Calculated properties

Ba4NiAgO8 in #65, uniaxial [100] strain of -2% by PET-OMat-S (machine-learned potential) => total energy per atom referenced to zero strain 2.417 meV per atom, uniaxial tensile stress (negative in compression) -2.476 GPa
PbCuAsS4 in I-4, I-4 order with 100% unlike pairs by DFT-PBEsol => mean atomic volume 23.9 Å3/atom
Ca2LuSbO6 in C2/m by AM05 (remark: doubtful) => hole effective mass (harmonic mean over directions) 1.711 mₑ
LiCd2InTe4 in #121 by PET-OMAD-S (machine-learned potential) => bulk modulus K 30 GPa
LaLuN2 in #123 by DFT-PBEsol => bulk modulus K 148 GPa
Co3RuAg6Cu6 in #6, uniaxial [100] strain of +0.5% by DFT-r2SCAN => magnetic moment per atom 0.41 μ_B/atom
NiMoF6 in R-3, +1.2% uniaxial strain along [0001] by DFT-PBEsol => mean atomic volume 12.7 Å3/atom
SrMg2La in #225 by DFT-HSE06 => DOS within ~0.2 eV of EF 0.746 states/eV per atom, average electron speed at the Fermi level 4.543 10⁵ m/s
PbGe3Te4 in #6 by DFT-HSE06 => ΔE relative to the R3m configuration -14.80 meV per atom
BiSb3S3 in R-3m, +2% biaxial strain in the (0001) plane by r2SCAN-L => theoretical band-gap energy 0.00 eV
Pb3GeSe4 in #166 by r2SCAN+rVV10 => ΔE relative to the Pm configuration -6.565 meV per atom
Al6Se5S in #156, at 2 GPa by r2SCAN+D4 => hole effective mass (harmonic mean over directions) 0.444 mₑ